First-principles data

Formula  Symmetry  System  Functional  Remark  Result
ZrTiSe4  P2/m  Ta substituting for Ti, 1 in 4  HSE06+D3(BJ)  -  DOS within ~0.4 eV of EF 0.258 states/eV per atom
Zn4HgSTe4  I-4  -  DFT (PBEsol)  -  atomic volume 27.0 Å^3/atom
InB5P3As3  Cm  -  DFT (PBEsol)  -  DOS within ~0.4 eV of EF 0.116 states/eV per atom
zincblende beryllium polonide  -  neutral Po_i, 32 atoms/cell  DFT (PBEsol)  doubtful: the moment doesn't fit the electron count, so bands are partly filled on this k-mesh  net μ_spin per cell 0.963 Bohr magnetons; largest local magnetic moment (spin contribution) 0.142 Bohr magnetons
Zn3S2Se (10-10)  P31m  11.5 Å slab  hybrid DFT (HSE06)  -  average nearest-neighbor distance 2.329 Å; slab thickness between the outermost nuclei 10.25 Å; min. internuclear distance 2.259 Å
Au2N4TeSe  P1  -  evGW0@r²SCAN  -  calculated bandgap energy 2.29 eV
Ca2MgAg4Al3  P-4m2  Mn substituting for Mg, 1 in 4  DFT (r2SCAN)  -  DOS within ~0.4 eV of EF 0.485 states/eV per atom; spin polarisation in the vicinity of the Fermi level -1.89 %; net μ_spin per cell 4.097 Bohr magnetons; largest local magnetic moment (spin contribution) 4.305 Bohr magnetons
FeW2B2  P4/mbm  -  DFT (LDA)  -  DOS within ~0.4 eV of EF 0.569 states/eV per atom; spin polarisation in the vicinity of the Fermi level -37.73 %; largest local magnetic moment (spin contribution) 1.383 Bohr magnetons